## Zr2InAl (P4/mmm), +0.5% biaxial strain in the (100) plane
HISS results
remark: without LO-TO splitting
top zone-centre optical mode: 305 cm-1

## cubic TiCuZnIn (F-43m)
HSE06 hybrid DFT results
remark: without LO-TO splitting
top zone-centre optical mode: 212 cm-1

## AgGa2AsSe2 (I-4m2)
BEEF-vdW results
remark: without LO-TO splitting
top zone-centre optical mode: 257 cm-1

## trigonal Fe2Co3Ge (P-3m1), uniaxially strained by -3% along [0001]
DFT (PBEsol) results
remark: without LO-TO splitting
top zone-centre optical mode: 305 cm-1